Al11NiTi4 [P4mm] by r2SCAN (remark: the magnetic order is undecided) → net magnetic moment 0.00 μB per atom
NiCo4Ho [P-6m2] by r2SCAN (remark: 4f moments left out) → net magnetic moment 1.12 μB per atom